{"formula": "LiAg7B24O40", "sg": "P1", "xc": "r2SCANh", "calculated band gap [eV]": 3.76}
{"formula": "CaIr2B2", "sg": "Fddd", "case": "(110) slab", "xc": "DFT (r2SCAN)", "work function [eV]": 4.58}